Crystal; Space group; System; Method; Result
Ga3AlAs4; P21, no. 4; neutral Ga self-interstitial, cell size N_atoms = 64; r2SCAN-L; calculated highest occupied to lowest unoccupied eigenvalue gap 0.000 eV
TiMoGe4; C2/m, no. 12; -; DFT (r2SCAN); "unit cell dimension a 8.995 Å; lattice parameter b 3.312 Å; cell length c 6.713 Å"
Ta5Rh; Cmmm, no. 65; (010)-oriented surface, 20.3-Å-thick slab; DFT (r2SCAN); DOS within ~0.2 eV of E_F 0.817 states/eV per atom
Mg5Si3; Fmmm, no. 69; Al at the Si position (5-fold site), 1-in-12 replacement; PET-MAD-S 1.6 (machine-learned potential); energy of substitution 0.8 eV